First-principles data

Calculations on Bi substituting for Ge in α-PbO2-type GeO2 (Pbcn) (1 in 8) with WC (remark: doubtful: it includes the strain energy of another functional's geometry) yield a substitutional energy of 3.72 eV.
With LDA, we obtain for substitutional Pd on the Se site (site 1 of 2) in ε-indium monoselenide (P-6m2) (on 1 of 16 sublattice sites) (remark: doubtful: it includes the strain energy of another functional's geometry) a substitutional energy of 1.37 eV.
Calculations on substitutional Mn on the Co site in Y4CoCu3 (Pmm2) (on 1 of 4 sublattice sites) with r²SCAN+rVV10 (remark: doubtful: it includes the strain energy of another functional's geometry) yield a substitutional energy of -0.28 eV.
Calculations on Cl substituting for I (site 1 of 2) in KScTl2I6 (R3) (1 in 18) with SevenNet-l3i5 (machine-learned potential) yield a substitutional energy of -0.95 eV.